First-principles data

compound; space group; method; mixing enthalpy with respect to R3 In3GaO6 and R3 Bi3GaO6 [meV atom⁻¹]
GaBi2InO6; R3; WC; -42.62